Computed values

## Zr-Pd-Ni-Al compound Zr$_2$Pd$_3$NiAl$_2$ (No. 156), (11$\bar{2}$0) slab, 6.3-Å-thick slab
r2SCAN meta-GGA results
electron work function: 4.35 eV

## Au-Sn-Bi compound Au$_2$SnBi (No. 187), (11$\bar{2}$0) slab, 6.7-Å-thick slab
BLYP results
electron work function: 4.15 eV

## Pd-In compound PdIn$_4$ (No. 125), (101) slab, 6.4-Å-thick slab
DFT-LDA results
electron work function: 4.37 eV

## TiTaAl, (10-10) film, about 8 Å thick, with Cd for the outermost Al
HSE06 hybrid DFT results
electron work function: 3.78 eV

## Ru-Co-Al compound Ru$_3$CoAl$_4$, (100)-oriented film, parent-cubic {110} orientation, with a thickness of about 8 Å
HSE06 hybrid DFT results
electron work function: 4.77 eV

## GeSeTe (P3m1), sheet, 3 layers
r2SCAN+rVV10 results
remark: doubtful
electron work function: 5.33 eV

## Co-Zn compound Co$_3$Zn (No. 166), (11$\bar{2}$0) slab, 7.5-Å-thick slab
r2SCAN meta-GGA results
electron work function: 4.36 eV

## BaAu2BiSb (P4/nmm), (100) surface, 9.9 Å film
r2SCAN+rVV10 results
electron work function: 3.77 eV

## La-Ag-Al compound La$_3$Ag$_2$Al$_4$, (001)-oriented film, ~8 Å thick, indexed on the ordered crystal's axes, outermost Al replaced by In
HSE06 hybrid DFT results
electron work function: 3.60 eV

## ZrNb2Mo (P4/mmm), (110) surface, 6.8 Å film
DFT-LDA results
electron work function: 4.06 eV

## magnesium diboride, (10$\bar{1}$1)-oriented film, around 11 angstroms thick, outermost magnesium swapped out for aluminum
HSE06 hybrid DFT results
electron work function: 4.34 eV

## Ti$_2$Ni$_2$GeSi(010) (No. 26), 14.0-Å-thick slab
r2SCAN+rVV10 results
electron work function: 4.01 eV

## strontium bismuth sulfide Sr$_3$BiS$_4$ (No. 139), (100) slab, 9.0-Å-thick slab
DFT (PBEsol) results
remark: doubtful
electron work function: 2.68 eV

## barium tin germanide BaSn$_2$Ge$_2$ (No. 139), (100) slab, 9.8-Å-thick slab
DFT-LDA results
electron work function: 3.70 eV

## Nb-V-Mo compound NbV$_6$Mo$_2$ (No. 12), (100) slab, 9.1-Å-thick slab
r2SCAN+D3(BJ)-ATM+SOC results
electron work function: 3.99 eV

## Au3Ag3Al2 (P-62m), (10-10) surface, 12.5 Å film
DFT-LDA results
electron work function: 4.70 eV

## TaMnCo2 (Fm-3m), (110) surface, 4.2 Å film
HISS results
remark: doubtful: the result may owe much to the strain of another method's geometry
electron work function: 4.82 eV

## Sc$_3$GeTe$_2$(001) (No. 70), 6.0-Å-thick slab
r2SCAN meta-GGA results
electron work function: 3.70 eV

## PaO2 (Fm-3m), (110) surface, 5.7 Å film
r2SCAN meta-GGA results
electron work function: 1.94 eV

## TiSiSb, (100)-oriented film, ~9 Å thick, indexed on the ordered crystal's axes, outermost Ti replaced by V
HSE06 hybrid DFT results
remark: doubtful
electron work function: 4.48 eV

## hafnium tantalum molybdenum silicide Hf$_2$TaMoSi$_2$ (No. 31), (100) slab, 7.0-Å-thick slab
EV93 results
electron work function: 3.56 eV

## Nb5In2 (C2/m), (100) surface, 9.9 Å film
vdW-DF3-opt2 results
electron work function: 3.98 eV

## Ru-Ir compound Ru$_5$Ir$_4$ (No. 139), (100) slab, 16.1-Å-thick slab
DFT (PBEsol) results
electron work function: 4.65 eV

## La-Ir compound La$_2$Ir, (10$\bar{1}$0)-oriented film, around 11 angstroms thick, outermost lanthanum swapped out for cerium
DFT (PBEsol) results
electron work function: 2.74 eV

## yttrium germanide Y$_3$Ge$_2$ (No. 127), (101) slab, 7.3-Å-thick slab
vdW-DF3-opt1 results
electron work function: 3.36 eV

## strontium cobalt silicide SrCoSi (No. 129), (100) slab, 9.7-Å-thick slab
HSEsol results
electron work function: 3.16 eV

## Ge$_2$Te$_3$, 2D sheet
rSCAN results
electron work function: 5.20 eV

## hafnium selenide Hf$_3$Se$_2$, neutral missing Hf atom (8-fold site) in a sheet, simulation box of 20 atoms
HSE06 hybrid DFT results
remark: doubtful
electron work function: 4.29 eV

## Ta-Nb-Ru compound Ta$_2$Nb$_2$Ru (No. 139), (110) slab, 6.8-Å-thick slab
r2SCAN+rVV10 results
electron work function: 4.59 eV

## calcium copper oxide Ca$_2$Cu$_3$O$_5$ (No. 65), (100) slab, 3.8-Å-thick slab
r2SCAN meta-GGA results
electron work function: 4.64 eV

## zinc molybdenum nitride ZnMoN$_2$ (No. 186), (11$\bar{2}$0) slab, 5.8-Å-thick slab
SG4 results
electron work function: 3.69 eV

## iridium aluminum boride Ir$_6$Al$_2$B, (111)-oriented film, ~9 Å thick, indexed on the ordered crystal's axes, outermost Al replaced by Ga
DFT (PBEsol) results
electron work function: 5.41 eV